With r2SCAN+rVV10, we obtain for a C atom (bonded to 2 H, C and S) of intact adsorbed HexSH on hydroxylated anatase TiO$_2$ (001) facet with 4.7 singly coordinated OH groups per nm² (adsorbate coverage of 0.78 per nm²) (remark: the real surface's full reconstruction is left out) a bond length d(C-H) of 1.09 Å, a d_C-C of 1.52 Å, a bond length d(C-S) of 1.83 Å and a perpendicular height above the outermost heavy atom of the adsorbate-free substrate of 2.0 Å. With transition-state theory on PBEsol with r2SCAN+rVV10's prefactor, we obtain for an Al self-adatom on Al(111) with 25 at.% Ag in the outermost layer (remark: not checked against measurements; the added element's arrangement is assumed; the prefactor is assumed, and may be tenfold off) an atomic exchange rate per path, adatom with surface atom, at 25 °C of 240000 s⁻¹, an atomic exchange rate per path, adatom with surface atom, at 100 °C of 6.9e+06 s⁻¹, an atomic exchange rate per path, adatom with surface atom, at 250 °C of 3.2e+08 s⁻¹ and an atomic exchange rate per path, adatom with surface atom, at 400 °C of 2.7e+09 s⁻¹. Calculations on O at an interstitial site in intermetallic Pt$_2$Al$_3$ (P$\bar{3}$m1) (forcing a single Pt atom off its regular site) with r²SCAN (remark: not checked against measurements; a lower pair with a displaced host atom isn't counted) yield a formation energy above that of the most favorable O site, at the Pt-rich extreme where the formation energy of a native defect falls to zero of 0.00 eV, a formation energy above that of the most favorable O site, at the Al-rich extreme where the formation energy of a native defect falls to zero of 1.98 eV and a formation energy relative to the most stable O site, at the midpoint of the chemical potential range of 0.68 eV. Calculations on substitutional Mg at a site 5.2 Å below the Mo(111) surface with BEEF-vdW on rescaled rev-vdW-DF2 geometries (remark: the same calculation in rev-vdW-DF2 missed its lab check on pure metals) yield a Mg-for-Mo substitution energy vs. solid magnesium and molybdenum of 1.27 eV.